{"compound": "LaAg₃Al₂", "space_group": "P6/mmm", "system": "r2SCAN-relaxed structure", "method": "r²SCAN + spin-orbit coupling + Boltzmann transport with a constant mean free path", "remark": "the same calculation in r2SCAN missed its lab check", "low-field ordinary Hall constant at 295 K for a field applied along the a direction (positive if hole-like) [×10⁻¹⁰ m³/C]": 1.39, "ordinary part of the weak-field Hall coefficient at 295 K for H//c (RH < 0 if electron-like) [×10⁻¹⁰ m³/C]": 3.36, "direction-averaged ordinary low-field Hall coefficient RH at 295 K (negative for electrons) [×10⁻¹⁰ m³/C]": 2.05}
{"compound": "HfIrSn", "space_group": "P6̄2m", "system": "r2SCAN-relaxed structure", "method": "HSE06 + Boltzmann transport with a constant mean free path", "remark": "the same calculation in r2SCAN missed its lab check; so anisotropic that a polycrystal's value can lie far from the mean; numerically unsure, as it hardly conducts in one direction", "low-field ordinary Hall constant at 295 K for a field applied along the a direction (positive if hole-like) [×10⁻¹⁰ m³/C]": 21.2, "ordinary part of the weak-field Hall coefficient at 295 K for H//c (RH < 0 if electron-like) [×10⁻¹⁰ m³/C]": 93.0, "direction-averaged ordinary low-field Hall coefficient RH at 295 K (negative for electrons) [×10⁻¹⁰ m³/C]": 45.1}
{"compound": "Al₆Re", "space_group": "Cmcm", "system": "after r2SCAN structural relaxation, unit cell with b < a < c", "method": "HSE06 + Boltzmann transport with a constant relaxation time", "remark": "the same calculation in r2SCAN missed its lab check on Hall coefficients for a constant mean free path; the mean Hall coefficient's sign depends on the scattering that is assumed; so anisotropic that a polycrystal's value can lie far from the mean", "low-field ordinary Hall constant at 295 K for a field applied along the a direction (positive if hole-like) [×10⁻¹⁰ m³/C]": -0.272, "ordinary low-field Hall coefficient RH for B ∥ b at 295 K (negative for electrons) [×10⁻¹⁰ m³/C]": 0.799, "ordinary part of the weak-field Hall coefficient at 295 K for H//c (RH < 0 if electron-like) [×10⁻¹⁰ m³/C]": -0.945, "direction-averaged ordinary low-field Hall coefficient RH at 295 K (negative for electrons) [×10⁻¹⁰ m³/C]": -0.139}
{"compound": "W₂B", "space_group": "I4/mcm", "system": "r2SCAN-relaxed structure", "method": "HSE06 + Boltzmann transport with a constant mean free path", "remark": "the same calculation in r2SCAN missed its lab check; the lattice has imaginary phonons at 295 K in one or more functionals", "low-field ordinary Hall constant at 295 K for a field applied along the a direction (positive if hole-like) [×10⁻¹⁰ m³/C]": -2.84, "ordinary part of the weak-field Hall coefficient at 295 K for H//c (RH < 0 if electron-like) [×10⁻¹⁰ m³/C]": -0.437, "direction-averaged ordinary low-field Hall coefficient RH at 295 K (negative for electrons) [×10⁻¹⁰ m³/C]": -2.04}
{"compound": "Zr₅Sn₃B", "space_group": "P6₃/mcm", "system": "r2SCAN-relaxed structure", "method": "r²SCAN + Boltzmann transport with a constant mean free path", "remark": "this method missed its lab check; the mean Hall coefficient's sign depends on the scattering that is assumed; the bands' parts of the mean Hall coefficient nearly cancel, so unequal scattering could change even its sign; so anisotropic that a polycrystal's value can lie far from the mean", "low-field ordinary Hall constant at 295 K for a field applied along the a direction (positive if hole-like) [×10⁻¹⁰ m³/C]": -2.97, "ordinary part of the weak-field Hall coefficient at 295 K for H//c (RH < 0 if electron-like) [×10⁻¹⁰ m³/C]": -1.68, "direction-averaged ordinary low-field Hall coefficient RH at 295 K (negative for electrons) [×10⁻¹⁰ m³/C]": -2.54}
{"compound": "ZrTi₂Ni₉", "space_group": "R3̄m", "system": "r2SCAN-relaxed structure", "method": "r²SCAN + spin-orbit coupling + Boltzmann transport with a constant mean free path", "remark": "the same calculation in r2SCAN missed its lab check; the mean Hall coefficient's sign depends on the scattering that is assumed; so anisotropic that a polycrystal's value can lie far from the mean", "low-field ordinary Hall constant at 295 K for a field applied along the a direction (positive if hole-like) [×10⁻¹⁰ m³/C]": -15.8, "ordinary part of the weak-field Hall coefficient at 295 K for H//c (RH < 0 if electron-like) [×10⁻¹⁰ m³/C]": 22.1, "direction-averaged ordinary low-field Hall coefficient RH at 295 K (negative for electrons) [×10⁻¹⁰ m³/C]": -3.15}
{"compound": "CsCl-type LiHg", "system": "r2SCAN-relaxed structure", "method": "PBEsol + Boltzmann transport with a constant mean free path", "remark": "the same calculation in r2SCAN missed its lab check", "weak-field ordinary Hall coefficient at 295 K [×10⁻¹⁰ m³/C]": -0.630}
{"compound": "LuRhIn", "space_group": "Pnma", "system": "after r2SCAN structural relaxation, unit cell with b < a < c", "method": "r²SCAN + Boltzmann transport with a constant relaxation time", "remark": "this method missed its lab check on Hall coefficients for a constant mean free path; so anisotropic that a polycrystal's value can lie far from the mean", "low-field ordinary Hall constant at 295 K for a field applied along the a direction (positive if hole-like) [×10⁻¹⁰ m³/C]": 3.81, "ordinary low-field Hall coefficient RH for B ∥ b at 295 K (negative for electrons) [×10⁻¹⁰ m³/C]": 4.99, "ordinary part of the weak-field Hall coefficient at 295 K for H//c (RH < 0 if electron-like) [×10⁻¹⁰ m³/C]": 3.53, "direction-averaged ordinary low-field Hall coefficient RH at 295 K (negative for electrons) [×10⁻¹⁰ m³/C]": 4.11}
{"compound": "BaPd2Sb2", "space_group": "I4/mmm", "system": "r2SCAN structure", "method": "PBEsol + Boltzmann transport with a constant relaxation time", "remark": "the same calculation in r2SCAN missed its lab check on Hall coefficients for a constant mean free path; without dispersion, so weakly bound layers or chains may lie too far apart", "low-field ordinary Hall constant at 295 K for a field applied along the a direction (positive if hole-like) [×10⁻¹⁰ m³/C]": 2.63, "ordinary part of the weak-field Hall coefficient at 295 K for H//c (RH < 0 if electron-like) [×10⁻¹⁰ m³/C]": -0.996, "direction-averaged ordinary low-field Hall coefficient RH at 295 K (negative for electrons) [×10⁻¹⁰ m³/C]": 1.42}
{"compound": "BaPt2Ga2", "space_group": "P21/c", "system": "r2SCAN structure, axes b < c < a", "method": "r²SCAN + spin-orbit coupling + Boltzmann transport with a constant relaxation time", "remark": "the same calculation in r2SCAN missed its lab check on Hall coefficients for a constant mean free path; a component's sign depends on the scattering that is assumed; so anisotropic that a polycrystal's value can lie far from the mean", "direction-averaged ordinary low-field Hall coefficient RH at 295 K (negative for electrons) [×10⁻¹⁰ m³/C]": 6.55}
{"compound": "SrPdIn₄", "space_group": "Cmcm", "system": "relaxed using the r2SCAN functional, a the shortest axis and b the longest", "method": "r²SCAN + Boltzmann transport with a constant mean free path", "remark": "this method missed its lab check; a component's sign depends on the scattering that is assumed; the bands' parts of the mean Hall coefficient nearly cancel, so unequal scattering could change even its sign", "low-field ordinary Hall constant at 295 K for a field applied along the a direction (positive if hole-like) [×10⁻¹⁰ m³/C]": 0.865, "ordinary low-field Hall coefficient RH for B ∥ b at 295 K (negative for electrons) [×10⁻¹⁰ m³/C]": 1.07, "ordinary part of the weak-field Hall coefficient at 295 K for H//c (RH < 0 if electron-like) [×10⁻¹⁰ m³/C]": 1.76, "direction-averaged ordinary low-field Hall coefficient RH at 295 K (negative for electrons) [×10⁻¹⁰ m³/C]": 1.23}
{"compound": "BaMg₂Si₂", "space_group": "I4/mmm", "system": "r2SCAN-relaxed structure", "method": "HSE06 + Boltzmann transport with a constant relaxation time", "remark": "the same calculation in r2SCAN missed its lab check on Hall coefficients for a constant mean free path", "low-field ordinary Hall constant at 295 K for a field applied along the a direction (positive if hole-like) [×10⁻¹⁰ m³/C]": 39.3, "ordinary part of the weak-field Hall coefficient at 295 K for H//c (RH < 0 if electron-like) [×10⁻¹⁰ m³/C]": -6.99, "direction-averaged ordinary low-field Hall coefficient RH at 295 K (negative for electrons) [×10⁻¹⁰ m³/C]": 23.9}
{"compound": "Rh₂Al₉", "space_group": "P2₁/c", "system": "structure optimized with r2SCAN, axes chosen so that c > b > a", "method": "r²SCAN + Boltzmann transport with a constant relaxation time", "remark": "this method missed its lab check on Hall coefficients for a constant mean free path", "direction-averaged ordinary low-field Hall coefficient RH at 295 K (negative for electrons) [×10⁻¹⁰ m³/C]": 2.53}
{"compound": "LaPdPb", "space_group": "P6̄2m", "system": "r2SCAN-relaxed structure", "method": "r²SCAN + Boltzmann transport with a constant relaxation time", "remark": "this method missed its lab check on Hall coefficients for a constant mean free path; so anisotropic that a polycrystal's value can lie far from the mean", "low-field ordinary Hall constant at 295 K for a field applied along the a direction (positive if hole-like) [×10⁻¹⁰ m³/C]": 3.87, "ordinary part of the weak-field Hall coefficient at 295 K for H//c (RH < 0 if electron-like) [×10⁻¹⁰ m³/C]": -15.1, "direction-averaged ordinary low-field Hall coefficient RH at 295 K (negative for electrons) [×10⁻¹⁰ m³/C]": -2.46}
{"compound": "PdBe₁₂", "space_group": "I4/mmm", "system": "r2SCAN-relaxed structure", "method": "LAK + Boltzmann transport with a constant relaxation time", "remark": "the same calculation in r2SCAN missed its lab check on Hall coefficients for a constant mean free path; a component's sign depends on the scattering that is assumed", "low-field ordinary Hall constant at 295 K for a field applied along the a direction (positive if hole-like) [×10⁻¹⁰ m³/C]": 7.19, "ordinary part of the weak-field Hall coefficient at 295 K for H//c (RH < 0 if electron-like) [×10⁻¹⁰ m³/C]": 2.82, "direction-averaged ordinary low-field Hall coefficient RH at 295 K (negative for electrons) [×10⁻¹⁰ m³/C]": 5.73}
{"compound": "Nb3Te", "space_group": "Pm-3n", "system": "r2SCAN structure", "method": "HSE06 + Boltzmann transport with a constant mean free path", "remark": "the same calculation in r2SCAN missed its lab check", "weak-field ordinary Hall coefficient at 295 K [×10⁻¹⁰ m³/C]": -3.17}
{"compound": "Ta₃Ni₂Si", "space_group": "Fd3̄m", "system": "r2SCAN-relaxed structure", "method": "PBEsol + Boltzmann transport with a constant relaxation time", "remark": "the same calculation in r2SCAN missed its lab check on Hall coefficients for a constant mean free path; the mean Hall coefficient's sign depends on the scattering that is assumed", "weak-field ordinary Hall coefficient at 295 K [×10⁻¹⁰ m³/C]": 0.881}
{"compound": "CrB-type ZrAl", "system": "cell edges ordered a < c < b", "method": "PBEsol + Boltzmann transport with electron-phonon scattering", "remark": "the same calculation in r2SCAN missed its lab check on Hall coefficients for a constant mean free path; so anisotropic that a polycrystal's value can lie far from the mean", "low-field ordinary Hall constant at 295 K for a field applied along the a direction (positive if hole-like) [×10⁻¹⁰ m³/C]": 13.0, "ordinary low-field Hall coefficient RH for B ∥ b at 295 K (negative for electrons) [×10⁻¹⁰ m³/C]": 1.37, "ordinary part of the weak-field Hall coefficient at 295 K for H//c (RH < 0 if electron-like) [×10⁻¹⁰ m³/C]": 1.30, "direction-averaged ordinary low-field Hall coefficient RH at 295 K (negative for electrons) [×10⁻¹⁰ m³/C]": 5.23, "phonon-limited μH at 295 K (from directional averages) [cm2/V·s]": 15}
{"compound": "ZrCu₅", "space_group": "F4̄3m", "system": "r2SCAN-relaxed structure", "method": "r²SCAN + spin-orbit coupling + Boltzmann transport with a constant mean free path", "remark": "the same calculation in r2SCAN missed its lab check; the mean Hall coefficient's sign depends on the scattering that is assumed", "weak-field ordinary Hall coefficient at 295 K [×10⁻¹⁰ m³/C]": 0.504}
{"compound": "Sr₃Al₂Sn₂", "space_group": "Immm", "system": "structure optimized with r2SCAN, axes chosen so that c > b > a", "method": "r²SCAN + Boltzmann transport with a constant relaxation time", "remark": "this method missed its lab check on Hall coefficients for a constant mean free path; a component's sign depends on the scattering that is assumed; so anisotropic that a polycrystal's value can lie far from the mean", "low-field ordinary Hall constant at 295 K for a field applied along the a direction (positive if hole-like) [×10⁻¹⁰ m³/C]": 3.12, "ordinary low-field Hall coefficient RH for B ∥ b at 295 K (negative for electrons) [×10⁻¹⁰ m³/C]": 0.753, "ordinary part of the weak-field Hall coefficient at 295 K for H//c (RH < 0 if electron-like) [×10⁻¹⁰ m³/C]": 5.81, "direction-averaged ordinary low-field Hall coefficient RH at 295 K (negative for electrons) [×10⁻¹⁰ m³/C]": 3.23}
{"compound": "AgTe3", "space_group": "Im-3m", "system": "r2SCAN structure", "method": "r²SCAN + Boltzmann transport with a constant relaxation time", "remark": "this method missed its lab check on Hall coefficients for a constant mean free path; without dispersion, so weakly bound layers or chains may lie too far apart; the lattice has imaginary phonons at 295 K in one or more functionals", "weak-field ordinary Hall coefficient at 295 K [×10⁻¹⁰ m³/C]": -1.81}
{"compound": "ScIrGe", "space_group": "Pnma", "system": "after r2SCAN structural relaxation, unit cell with b < a < c", "method": "r²SCAN + Boltzmann transport with a constant mean free path", "remark": "this method missed its lab check; the mean Hall coefficient's sign depends on the scattering that is assumed; the bands' parts of the mean Hall coefficient nearly cancel, so unequal scattering could change even its sign", "low-field ordinary Hall constant at 295 K for a field applied along the a direction (positive if hole-like) [×10⁻¹⁰ m³/C]": 15.1, "ordinary low-field Hall coefficient RH for B ∥ b at 295 K (negative for electrons) [×10⁻¹⁰ m³/C]": 1.32, "ordinary part of the weak-field Hall coefficient at 295 K for H//c (RH < 0 if electron-like) [×10⁻¹⁰ m³/C]": -24.6, "direction-averaged ordinary low-field Hall coefficient RH at 295 K (negative for electrons) [×10⁻¹⁰ m³/C]": -2.75}
{"compound": "CaPdIn4", "space_group": "Cmcm", "system": "r2SCAN structure, axes a < c < b", "method": "LAK + Boltzmann transport with a constant mean free path", "remark": "the same calculation in r2SCAN missed its lab check", "low-field ordinary Hall constant at 295 K for a field applied along the a direction (positive if hole-like) [×10⁻¹⁰ m³/C]": 3.05, "ordinary low-field Hall coefficient RH for B ∥ b at 295 K (negative for electrons) [×10⁻¹⁰ m³/C]": 0.594, "ordinary part of the weak-field Hall coefficient at 295 K for H//c (RH < 0 if electron-like) [×10⁻¹⁰ m³/C]": 3.27, "direction-averaged ordinary low-field Hall coefficient RH at 295 K (negative for electrons) [×10⁻¹⁰ m³/C]": 2.31}
{"compound": "PtTe", "space_group": "R3̄m", "method": "PBEsol + Boltzmann transport with electron-phonon scattering", "remark": "the same calculation in r2SCAN missed its lab check on Hall coefficients for a constant mean free path; without dispersion, so weakly bound layers or chains may lie too far apart", "low-field ordinary Hall constant at 295 K for a field applied along the a direction (positive if hole-like) [×10⁻¹⁰ m³/C]": 1.67, "ordinary part of the weak-field Hall coefficient at 295 K for H//c (RH < 0 if electron-like) [×10⁻¹⁰ m³/C]": 2.05, "direction-averaged ordinary low-field Hall coefficient RH at 295 K (negative for electrons) [×10⁻¹⁰ m³/C]": 1.79, "phonon-limited μH at 295 K (from directional averages) [cm2/V·s]": 15}